Simulation summary

DFT (r2SCAN) predicts that the (0 0 1) surface of Li3BeGeP3 (space group Cm) (remark: may be polar) has a surface energy of 0.63 J/m2.
r2SCAN+rVV10 gives Ge2SiH2SeCl2 (space group P2_1/c) a formation energy of -0.48 eV/atom.
DFT (PBEsol) gives the (1 1 0) surface of Sc-Ti-Ru compound ScTi2Ru3 (space group P4/mmm) a work function of 4.31 eV.
DFT (PBEsol) predicts that the (10-10) surface of Po2Te3 (space group P3_121) has an ionization energy of 4.68 eV.